Calculations on a large monolayer island on the (211) surface of Mo (Im-3m) (unreconstructed, Wulff shape at 0 K from the step along [-111], the step along [01-1] (that of faces tilted towards (111)) and the step along [0-11] (that of faces tilted towards (100))) with r2SCAN+rVV10 on rescaled PBEsol geometries (remark: this method missed its lab check; not converged with the slab's thickness or the k-mesh) yield a greatest island width divided by narrowest island width of 1.59, a proportion of the island's total edge length in steps running along [-111] of 55 %, a proportion of the island's total edge length formed by the [01-1]-oriented step found on faces inclined towards (111) of 22 % and a proportion of the island's total edge length formed by the [0-11]-oriented step found on faces inclined towards (100) of 22 %.